Simulation summary

Hf2Ti2C3As in P6_3/mmc was studied in r2SCAN, where its formation energy equals -1.1 eV/atom.